Calculated properties

Ru2Al3 [I4/mmm, #139], solute Mn atoms, rich limits from the elemental reference phases or the onset of spontaneous vacancy formation, neglecting secondary compound phases by optB86b-vdW on r²SCAN geometries (remark: the same calculation in r2SCAN missed its lab check; this route is in doubt) => Q (V_Ru mechanism, equilibrium, Ru-rich, from the most stable site) 6.47 eV, equilibrium activation energy Q for diffusion via Al vacancies in the Ru-rich limit, measured from its lowest-energy site 2.67 eV, equilibrium activation energy Q for diffusion via Ru vacancies in the Al-rich limit, measured from its lowest-energy site 3.77 eV, Q (V_Al mechanism, equilibrium, Al-rich, from the most stable site) 5.55 eV
gaseous WCl5(AsH3), name: (arsine)pentachlorotungsten by binary-encounter-Bethe (BEB) theory on G0W0 levels//ωB97X-D3(BJ) (remark: not checked against measurements) => maximum of the total ionization cross section σ_ion(E) for electron collisions 28.1 Å², energy of the electron-impact ionisation cross-section maximum 66 eV
HfZrO4 [Pc, #7], complex of Ga incorporated on the Hf sublattice and Al incorporated on the Hf sublattice (Ga_Hf–Al_Hf), polar orthorhombic, layer-by-layer Hf/Zr ordering on (001), defect charge -2 by r²SCAN => net atomic charge from Bader analysis for one O atom 1.0 Å from the center of the defect -1.36 e, net atomic charge from Bader analysis for one O atom 1.7 Å from the center of the defect -1.39 e, q_Bader(O) averaged over 2 atoms 2.4 Å from the defect center -1.36 e, net atomic charge from Bader analysis for one Zr atom 2.8 Å from the center of the defect 2.67 e, net atomic charge from Bader analysis for one O atom 2.8 Å from the center of the defect -1.32 e, O Bader charge averaged over 2 atoms of the type with the lower signed value among 2 types 2.9 Å from the defect center -1.42 e
N adatom on a freestanding WSi2N4 monolayer by rev-vdW-DF2 (remark: an unsure charge correction; such values missed their lab check) => trap level E_t − E_v (-2/-1) 2.25 eV, trap depth E_c − E_t (-2/-1) -0.17 eV, (-1/-2) charge transition level relative to the vacuum level -3.10 eV